Calculations on CrP2O7 [P21/c] with r²SCAN+U yield a K0 of 84 GPa.
Calculations on hexagonal Mo3V2N6 [P63/mcm] with DFT (r2SCAN) yield a K0 of 272 GPa.
Calculations on monoclinic FeHf4C3P2 [P21/m] with DFT (r2SCAN) yield a K0 of 194 GPa.
Calculations on hexagonal V2Ti3N5 [P63/mmc] with DFT-PBEsol yield a K0 of 318 GPa.
Calculations on monoclinic CoSr2O3Br [P21/m] with r²SCAN+U+rVV10 yield a K0 of 54 GPa.
With DFT-PBEsol, we obtain for rhombohedral Ru3La2Ge [R-3m] a K0 of 145 GPa.
Calculations on cubic CoScLiSb [F-43m] with DFT (r2SCAN) yield a K0 of 111 GPa.
With DFT (r2SCAN), we obtain for cubic NiFeSi [F-43m] a K0 of 159 GPa.
Calculations on tetragonal Tc4WTaZr4C5 [P4mm] with DFT (r2SCAN) yield a K0 of 267 GPa.
Calculations on trigonal V14Ti5O24 [P-3m1] with r²SCAN+U yield a K0 of 170 GPa.
With DFT (r2SCAN), we obtain for rhombohedral CrHf8B18 [R-3m] a K0 of 247 GPa.
With DFT (r2SCAN), we obtain for monoclinic Ta2SrH6 [Cc] a K0 of 103 GPa.
Calculations on rhombohedral Pd3NiSr2 [R-3m] with DFT (r2SCAN) yield a K0 of 89 GPa.
With DFT (r2SCAN), we obtain for monoclinic Fe15CaAs32 [C2/m] a K0 of 97 GPa.
Calculations on monoclinic Be2ZnNa2O4 [Cm] with DFT (r2SCAN) yield a K0 of 60 GPa.
With r²SCAN+U, we obtain for triclinic VZr11O24 [P1] a K0 of 204 GPa.